First-principles data

We ran r2SCAN on Sc6SbP2Se3 [C2/m] and found that its modulus of rigidity (G) is 56.2 GPa, its elastic modulus (E) is 138 GPa, its Poisson ratio (ν) is 0.23, its D_calc is 4.60 g/cc, its bulk modulus under hydrostatic loading is 84.7 GPa and its AU is 0.32.

We ran r2SCAN on In3 Ni1 Sn2 Y3 [P6̄2m, hexagonal] and found that its modulus of rigidity (G) is 38.7 GPa, its elastic modulus (E) is 98.2 GPa, its Poisson ratio (ν) is 0.27, its D_calc is 7.03 g/cc, its bulk modulus under hydrostatic loading is 71.0 GPa and its AU is 0.37.

When Al2 Fe1 Pt9 [P4/mmm, tetragonal] is calculated with r2SCAN, the modulus of rigidity (G) is 96.4 GPa, the elastic modulus (E) is 256 GPa, the Poisson ratio (ν) is 0.33, the D_calc is 17.6 g/cc, the bulk modulus under hydrostatic loading is 249 GPa and the AU is 0.31.

When Bi2 Fe1 Nb4 [I4/mcm, tetragonal] is calculated with r2SCAN, the modulus of rigidity (G) is 59.3 GPa, the elastic modulus (E) is 151 GPa, the Poisson ratio (ν) is 0.27, the D_calc is 9.93 g/cc, the bulk modulus under hydrostatic loading is 107 GPa and the AU is 0.11.

We ran r2SCAN+rVV10 on Ba2 Ga1 S5 Sn1 [Cmc2₁, orthorhombic] and found that its modulus of rigidity (G) is 19.3 GPa, its elastic modulus (E) is 50.9 GPa, its Poisson ratio (ν) is 0.32, its D_calc is 4.49 g/cc, its bulk modulus under hydrostatic loading is 46.1 GPa and its AU is 2.0.

We ran r2SCAN on Gd5 Ir2 [C2/c, monoclinic] and found that its modulus of rigidity (G) is 23.6 GPa, its elastic modulus (E) is 63.1 GPa, its Poisson ratio (ν) is 0.34, its D_calc is 10.3 g/cc, its bulk modulus under hydrostatic loading is 63.8 GPa and its AU is 0.46.

When Fe1 Mg1 O14 P4 V1 [P1, triclinic] is calculated with r2SCAN+U, the modulus of rigidity (G) is 44.6 GPa, the elastic modulus (E) is 111 GPa, the Poisson ratio (ν) is 0.24, the D_calc is 3.06 g/cc, the bulk modulus under hydrostatic loading is 65.6 GPa and the AU is 0.71.

When Mn1 Pt4 Zn3 [I4/mmm, tetragonal] is calculated with r2SCAN, the modulus of rigidity (G) is 71.8 GPa, the elastic modulus (E) is 191 GPa, the Poisson ratio (ν) is 0.33, the D_calc is 14.9 g/cc, the bulk modulus under hydrostatic loading is 190 GPa and the AU is 0.73.

When Al2 Ge2 Y3 [Immm, orthorhombic] is calculated with r2SCAN, the modulus of rigidity (G) is 58.9 GPa, the elastic modulus (E) is 142 GPa, the Poisson ratio (ν) is 0.20, the D_calc is 4.90 g/cc, the bulk modulus under hydrostatic loading is 78.6 GPa and the AU is 0.32.

When Y4Ru3Ag [P4/mmm] is calculated with r2SCAN, the modulus of rigidity (G) is 41.7 GPa, the elastic modulus (E) is 110 GPa, the Poisson ratio (ν) is 0.31, the D_calc is 7.71 g/cc, the bulk modulus under hydrostatic loading is 98.4 GPa and the AU is 0.34.

We ran r2SCAN+rVV10 on CsSbS2 [P21/c] and found that its modulus of rigidity (G) is 9.8 GPa, its elastic modulus (E) is 25.3 GPa, its Poisson ratio (ν) is 0.30, its D_calc is 4.12 g/cc, its bulk modulus under hydrostatic loading is 18.4 GPa and its AU is 2.1.

When Ag1 Pt1 Ru1 [P4/nmm, tetragonal] is calculated with r2SCAN, the modulus of rigidity (G) is 88.4 GPa, the elastic modulus (E) is 232 GPa, the Poisson ratio (ν) is 0.31, the D_calc is 14.7 g/cc, the bulk modulus under hydrostatic loading is 201 GPa and the AU is 0.63.

When Ba2 Ir1 O6 Ti1 [Fm3̄m, cubic] is calculated with r2SCAN, the modulus of rigidity (G) is 98.6 GPa, the elastic modulus (E) is 252 GPa, the Poisson ratio (ν) is 0.28, the D_calc is 7.91 g/cc, the bulk modulus under hydrostatic loading is 187 GPa and the AU is 0.00.

We ran r2SCAN on Eu2Sn2O7 [Fd-3m] and found that its modulus of rigidity (G) is 93.8 GPa, its elastic modulus (E) is 239 GPa, its Poisson ratio (ν) is 0.27, its D_calc is 7.48 g/cc, its bulk modulus under hydrostatic loading is 175 GPa and its AU is 0.00.

We ran r2SCAN+rVV10 on Ba3 Ge4 P6 [P2₁/m, monoclinic] and found that its modulus of rigidity (G) is 31.0 GPa, its elastic modulus (E) is 77.7 GPa, its Poisson ratio (ν) is 0.25, its D_calc is 4.51 g/cc, its bulk modulus under hydrostatic loading is 50.8 GPa and its AU is 0.62.

When Pd7 Si4 Y3 [C2/m, monoclinic] is calculated with r2SCAN, the modulus of rigidity (G) is 59.3 GPa, the elastic modulus (E) is 155 GPa, the Poisson ratio (ν) is 0.31, the D_calc is 7.84 g/cc, the bulk modulus under hydrostatic loading is 137 GPa and the AU is 0.22.

We ran r2SCAN+rVV10 on Eu2 I2 O1 [Ibam, orthorhombic] and found that its modulus of rigidity (G) is 12.4 GPa, its elastic modulus (E) is 32.9 GPa, its Poisson ratio (ν) is 0.33, its D_calc is 6.42 g/cc, its bulk modulus under hydrostatic loading is 30.7 GPa and its AU is 2.4.

When NaH₂AsO₄·H₂O [P2₁/m, monoclinic] is calculated with r2SCAN+rVV10, the modulus of rigidity (G) is 16.8 GPa, the elastic modulus (E) is 43.8 GPa, the Poisson ratio (ν) is 0.31, the D_calc is 2.74 g/cc, the bulk modulus under hydrostatic loading is 35.1 GPa and the AU is 0.90. In the lab, NaH2AsO4(H2O) (phase not stated) shows a density of 2.5 g/cm³.

When Fe1 Ga3 La1 [Pm3̄m, cubic] is calculated with r2SCAN, the modulus of rigidity (G) is 48.2 GPa, the elastic modulus (E) is 120 GPa, the Poisson ratio (ν) is 0.24, the D_calc is 6.81 g/cc, the bulk modulus under hydrostatic loading is 77.6 GPa and the AU is 2.1.

When ordered Hf₀.₈Zr₀.₂ [R3̄m, rhombohedral] is calculated with r2SCAN, the modulus of rigidity (G) is 44.8 GPa, the elastic modulus (E) is 117 GPa, the Poisson ratio (ν) is 0.31, the D_calc is 11.8 g/cc, the bulk modulus under hydrostatic loading is 101 GPa and the AU is 1.1.

When Ba2 Ge2 Rh1 Ru1 [P4̄m2, tetragonal] is calculated with r2SCAN+rVV10, the modulus of rigidity (G) is 21.6 GPa, the elastic modulus (E) is 52.3 GPa, the Poisson ratio (ν) is 0.21, the D_calc is 6.66 g/cc, the bulk modulus under hydrostatic loading is 15.1 GPa and the AU is 7.6.

When Mg3 Pd12 Sn1 [P4/mmm, tetragonal] is calculated with r2SCAN, the modulus of rigidity (G) is 43.8 GPa, the elastic modulus (E) is 120 GPa, the Poisson ratio (ν) is 0.37, the D_calc is 9.89 g/cc, the bulk modulus under hydrostatic loading is 149 GPa and the AU is 1.8.

We ran r2SCAN+rVV10 on RbTlSiSe2S [C2/m] and found that its modulus of rigidity (G) is 8.9 GPa, its elastic modulus (E) is 23.0 GPa, its Poisson ratio (ν) is 0.29, its D_calc is 4.72 g/cc, its bulk modulus under hydrostatic loading is 17.9 GPa and its AU is 4.3.

When Bi1 Sn2 Sr2 [P4/mbm, tetragonal] is calculated with r2SCAN+rVV10, the modulus of rigidity (G) is 19.0 GPa, the elastic modulus (E) is 49.3 GPa, the Poisson ratio (ν) is 0.30, the D_calc is 6.24 g/cc, the bulk modulus under hydrostatic loading is 40.9 GPa and the AU is 1.8.